Calculated properties

rock-salt AgF (space group Fm-3m), r2SCAN structure
functional: r²SCAN with spin–orbit coupling + Boltzmann transport with a constant mean free path
remark: not checked against measurements; its Fermi surface is small, so slight doping could change this greatly; it has a gap, or nearly one, in some functional, so may be no metal; the lattice has imaginary phonons at 295 K in one or more functionals
transverse orbital magnetoresistance Δρ/ρ at Bλ = 100 T nm (averaged over three axes): 2.0 %
transverse orbital magnetoresistance Δρ/ρ at Bλ = 1000 T nm (averaged over three axes): 74 %
orbital Δρ/ρ (B ∥ I, three-axis average, Bℓ = 100 T nm): 0.078 %
orbital Δρ/ρ (B ∥ I, three-axis average, Bℓ = 1000 T nm): 1.2 %

intermetallic AuPb3 (space group I-42m, No. 121), r2SCAN structure
functional: PBEsol + Boltzmann transport with a constant mean free path
remark: not checked against measurements
transverse orbital magnetoresistance Δρ/ρ at Bλ = 100 T nm (averaged over three axes): 6.1 %
transverse orbital magnetoresistance Δρ/ρ at Bλ = 1000 T nm (averaged over three axes): 110 %
orbital Δρ/ρ (B ∥ I, three-axis average, Bℓ = 100 T nm): 3.4 %
orbital Δρ/ρ (B ∥ I, three-axis average, Bℓ = 1000 T nm): 40 %